{"formula": "bare (0001) face of beta-Si₃N₄", "case": "surface N atom (bonded to 2 Si, and to C of the adsorbate; 0.2 Å below the adsorbate-free surface's top heavy atom; one of 3 alike) beside intact adsorbed W(CO)6, coverage 0.67 per nm²", "xc": "r²SCAN on r²SCAN+rVV10 geometries", "remark": "the surface is metastable, as it has a lower form", "Bader charge of N (ground state) [e]": -1.92, "Bader charge of N (with the core hole, counting its charge) [e]": -1.55}
{"formula": "fluorinated m-HfO₂(-111) at a coverage of 18.3 F atoms nm⁻²", "case": "N atom (bonded to 2 C and Hf; one of 2 alike) of intact adsorbed HfCp(NMe2)3, coverage 0.76 per nm²", "xc": "r²SCAN on r²SCAN+rVV10 geometries", "remark": "the surface is metastable, as it has a lower form; a bond of the surface opens", "Bader charge of N (ground state) [e]": -1.29, "Bader charge of N (with the core hole, counting its charge) [e]": -1.20, "adsorbate's gain of Bader electrons with the core hole (which overstates the charge transfer)": 0.08, "range of the initial-state N 1s shifts over the like atoms (highest less lowest) [eV]": 0.25}
{"formula": "hexagonal GaN", "case": "Sc atom occupying a Ga lattice site complexed with a Be atom occupying a Ga lattice site, charge -1", "xc": "DFT (r2SCAN)", "Bader charge of N (one atom 3.5 Å from the defect's centre) [e]": -1.67, "Bader charge of Ga (mean over 2 atoms 4.1 Å from the defect's centre) [e]": 1.61, "Bader charge of Ga (mean over 2 atoms 4.5 Å from the defect's centre) [e]": 1.60}